Calculated properties

BaMg2(PO4)2 [P2_1/c] by r²SCAN -> volume 15.0 A^3/atom
AcPdSn [P-6m2] by r²SCAN -> volume 27.6 A^3/atom
TlHgF2 [C2/m] by rev-vdW-DF2 -> volume 21.4 A^3/atom
Cs2V4O11 [Pmm2] by r²SCAN -> volume 17.3 A^3/atom
K2(N3)Cl [R-3m] by r2SCAN+rVV10 -> volume 23.6 A^3/atom
Na2Sr2Ti4VSi2O16(PO4) [Pc] by r²SCAN -> volume 13.8 A^3/atom
CsRbBr5Cl [R3m] by r2SCAN+rVV10 -> volume 33.6 A^3/atom
Ba4PtSe3 [R-3m] by r2SCAN+rVV10 -> volume 35.0 A^3/atom
LiSrP [Pnma] by r2SCAN+rVV10 -> volume 21.4 A^3/atom
PbFCl-type calcium fluorobromide by r²SCAN -> volume 20.6 A^3/atom
SnSbSF3 [Pm] by r²SCAN -> volume 21.7 A^3/atom
SrZn [Pnma] by r²SCAN -> volume 31.4 A^3/atom
Yb2SnGe2 [P4/mbm] by r²SCAN -> volume 23.2 A^3/atom
Ti3Si [Pm-3n] by r²SCAN -> volume 15.6 A^3/atom
Rb2SrH2F2 [I4/mmm] by r2SCAN+rVV10 -> volume 23.0 A^3/atom
BeRh2O4 [Fd-3m] by r²SCAN -> volume 9.6 A^3/atom